Crystal; Space group; System; Method; Remark; Result
GaAl3P4 (gallium aluminum phosphide); P-43m; Cu_{Ga}, an ordered alloy; r²SCAN with HSE06 band edges; "less sure for a partly filled d or f shell; this method missed its lab check"; "transition level above valence band (+1/0) 0.16 eV; transition level below conduction band (+1/0) 2.15 eV; transition level above valence band (0/-1) 0.80 eV; transition level below conduction band (0/-1) 1.51 eV; transition level above valence band (-1/-2) 1.31 eV; transition level below conduction band (-1/-2) 0.99 eV"
rhombohedral MoS2; -; Er_{Mo}; HSE; "the carriers may be the host's own; not checked against measurements; 4f levels left out"; "transition level above valence band (-1/-2) 0.64 eV; transition level below conduction band (-1/-2) 0.66 eV"
zincblende SiGe; -; H_{i}-O_{i} associate, an ordered alloy, net spin 1 μB at charge 0 and 0 μB at charge -1; HISS; "one charge is never the lowest (negative U); this method missed its lab check"; "transition level above valence band (0/-1) 0.73 eV; transition level below conduction band (0/-1) 0.63 eV"
sinoite (Si2N2O); -; vanadium on the silicon site, in its lowest form at each charge; r²SCAN; not checked against measurements; "transition level above valence band (0/-1) 2.93 eV; pressure coefficient of the transition level's height above the valence band (0/-1) 37 meV/GPa; pressure coefficient of the transition level's depth below the conduction band (0/-1) 30 meV/GPa"